Calculated properties

formula & symmetry & case & theory & remark & substitution energy [eV] \\
\hline
Co$_{2}$FeAl & Fm$\bar{3}$m & substitutional silver on the iron site, on 1 of 8 sublattice sites & PET-OMat-S (machine-learned potential) & - & 1.88 \\
SrVNiAs$_{2}$ & I$\bar{4}$m2 & substitutional zinc on the nickel site, on 1 of 5 sublattice sites & PET-OMat-S (machine-learned potential) & - & 0.73 \\
Sc$_{2}$ZrS$_{3}$ & P6$_{3}$/mmc & substitutional molybdenum on the zirconium site, on 1 of 6 sublattice sites & r²SCAN+SOC & doubtful: it includes the strain energy of another functional's geometry & 3.01 \\
MgLa$_{2}$Si$_{2}$ & P4/mbm & substitutional cerium on the lanthanum site, on 1 of 12 sublattice sites & GGA-PBEsol & - & 0.35 \\
Ga$_{2}$AlPAs$_{2}$ & Cm & substitutional antimony on the arsenic site, on 1 of 10 sublattice sites & GGA-PBEsol & doubtful: it relaxed to a cell whose proportions differ from the given one's by over 8% & 0.68 \\
rutile germanium oxide & P4$_{2}$/mnm & substitutional rhodium on the germanium site, on 1 of 8 sublattice sites & GGA-PBEsol & - & 3.12 \\
Ba$_{2}$CuO$_{3}$ & Immm & substitutional cobalt on the copper site, on 1 of 5 sublattice sites & r2SCAN meta-GGA & - & -0.87 \\
ordered BaSe$_{1.5}$S$_{0.5}$ & P1 & substitutional bismuth on the selenium site (site 2 of 3), on 1 of 18 sublattice sites & r2SCAN meta-GGA & doubtful: the cells may differ in a second way, such as a distortion that only some of them made, so their differences needn't come from the stated change & 1.66 \\